Calculated properties

Crystal & Symmetry & Case & Method & Remark & Result \\
\hline
wolframite-type InVO$_{4}$ & P2/c, monoclinic & Te$_{In}$, 1/4 substitution & GGA-PBEsol & - & substitution energy E$_{sub}$ 2.08 eV \\
CaHgI2 & R-3m & - & WC & doubtful: it relaxed to a cell whose proportions differ from the given one's by over 8% & K$_{0}$ 10 GPa \\
AuAgTe4 & P2/c & neutral Ag vacancy, 24-atom cell & GGA-PBEsol & - & calculated HOMO-LUMO gap 0.000 eV \\
Ta$_{2}$Co$_{2}$Al & P4/mbm, tetragonal & (100) surface plane, 6.8 Å thick & r²SCAN & - & surface energy per unit area 2.81 J/m² \\
BeZnS$_{2}$ & P-4m2, tetragonal & P$_{S}$, 1/16 substitution & HSE & - & substitution energy E$_{sub}$ 2.80 eV \\
Sc$_{4}$C$_{2}$Bi & R-3m, rhombohedral & - & r²SCAN & - & mean density of states in a window of roughly ±0.4 eV centred on E$_{F}$ 0.560 states/eV per atom \\
Rb$_{3}$AuBr$_{2}$ & Immm, orthorhombic & - & GGA-PBEsol & - & cell volume per atom 40.3 A^3/atom \\
V3AgS6 & R-3 & - & GGA-PBEsol & - & mean density of states in a window of roughly ±0.2 eV centred on E$_{F}$ 0.554 states/eV per atom; polycrystalline shear modulus in the Voigt-Reuss-Hill approximation 21.67 GPa; Young's modulus E in the Hill approximation 58.10 GPa; elastic modulus C$_{11}$ 162.0 GPa; elastic modulus C$_{12}$ 26.47 GPa; elastic modulus C$_{13}$ 38.59 GPa \\
VRhNiZn & P4mm, tetragonal & - & HSE & doubtful: it includes the strain energy of another functional's geometry & E$_{f}$ -0.31 eV per atom \\
Sn$_{3}$GeS$_{4}$Se$_{4}$ & Pm, monoclinic & two-dimensional structure, 2L & r2SCAN+D3(BJ) & - & ionization potential (IP) 6.23 eV \\
MgY$_{3}$Zn$_{4}$ & R-3m, rhombohedral & neutral V$_{Zn}$ (8-fold site), relative to the pure elements, supercell of 32 atoms & BEEF-vdW & doubtful: it includes the strain energy of another functional's geometry & E$_{form}$ 1.28 eV \\
V2WSi6 & C222 & (001) surface, 12.7 Å film & HISS & - & net spin moment 0.44 μB/atom \\